Simulation summary

We ran r2SCAN+rVV10 on PdSe2O5 (No. 15) and found that its magnetization M is 0.00 μB per atom. When SrSc3O5 (Cmcm) is calculated with DFT (r2SCAN), the magnetization M is 0.00 μB per atom. When Sc3In(AsO4)4 (No. 115) is calculated with DFT (r2SCAN), the magnetization M is 0.00 μB per atom. When Bi3AsTe3 (No. 11) is calculated with r2SCAN+rVV10, the magnetization M is 0.00 μB per atom.